HSEsol gives the (001) Rh3W surface [Pmmn] (d_slab = 4.7 Å) a near-Fermi-level density of states (DOS, window half-width ≈ 0.2 eV) of 0.905 states/eV per atom. HSEsol predicts that the (101) Mo3Ta2V surface [P4/mmm] (d_slab = 6.0 Å) has a near-Fermi-level density of states (DOS, window half-width ≈ 0.2 eV) of 0.723 states/eV per atom. HSE06 predicts that the (11-20) CoCuIrRh surface [P3m1] (d_slab = 5.3 Å) has a near-Fermi-level density of states (DOS, window half-width ≈ 0.2 eV) of 0.291 states/eV per atom, a spin polarisation near the Fermi level of -24.49 % and a largest atomic spin magnetic moment of 2.348 Bohr magnetons. HSE06 gives the (110) CrMnV4 surface [P4/mmm] (d_slab = 6.1 Å) a near-Fermi-level density of states (DOS, window half-width ≈ 0.2 eV) of 0.888 states/eV per atom. r2SCAN predicts that the (11-20) surface of kotulskite (palladium monotelluride) (d_slab = 12.5 Å) has a near-Fermi-level density of states (DOS, window half-width ≈ 0.2 eV) of 0.458 states/eV per atom. r2SCAN gives the (11-20) CN2Nb2W surface [P-6m2] (d_slab = 8.8 Å) a near-Fermi-level density of states (DOS, window half-width ≈ 0.2 eV) of 0.409 states/eV per atom. r2SCAN gives the (11-20) Mo3Ru5 surface [P-6m2] (d_slab = 6.8 Å) a near-Fermi-level density of states (DOS, window half-width ≈ 0.2 eV) of 1.105 states/eV per atom. r2SCAN gives the (110) Pd3RhSc4 surface [P4/mmm] (d_slab = 6.8 Å) (remark: doubtful) a near-Fermi-level density of states (DOS, window half-width ≈ 0.2 eV) of 0.671 states/eV per atom. mTASK gives the (010) AsMgNi2 surface [Cmcm] (d_slab = 14.4 Å) a near-Fermi-level density of states (DOS, window half-width ≈ 0.2 eV) of 0.370 states/eV per atom. HSE06 gives the (001) AuBa2Se surface [Cmcm] (d_slab = 11.8 Å) a near-Fermi-level density of states (DOS, window half-width ≈ 0.2 eV) of 0.530 states/eV per atom. PBEsol predicts that the (110) surface of Ti4AuIn3 [P4/mmm] (6.2 Å film) has a near-Fermi-level density of states (DOS, window half-width ≈ 0.2 eV) of 1.337 states/eV per atom. r2SCAN predicts that the (010) Al6Cu2NiPt surface [Cm] (d_slab = 4.1 Å) has a near-Fermi-level density of states (DOS, window half-width ≈ 0.2 eV) of 0.469 states/eV per atom.